r²SCAN+rVV10 predicts that the band of the O-H stretch of hydrogen-bonded OH bonded to Si (the higher in wavenumber of 2 such; one mode per cell) at the reacting site before the step O-H* + SiMe3(NMe2) → O-SiMe2(NMe2)* + CH4 on amorphous SiO2 with 4.1 OH per nm² (1.5 nm² cell) (remark: not checked against measurements; one small patch, and a learned potential made the glass) has an infrared intensity (per cell, field normal to the surface) of 12 km/mol.
rev-vdW-DF2 gives the band of the Si-B stretch of BH2 bonded to Si (mixed with the motion of the slab's own bonds; one mode per cell) at the reacting site after the step BH3(g) → BH2* + H* (at two bonded surface atoms (bare Si and bare Si)) on H-terminated Si(110) (apart from the reaction site) (1.3 nm² cell) (remark: not checked against measurements; the product may have lower forms) an infrared intensity (per cell, field normal to the surface) of 1.2 km/mol.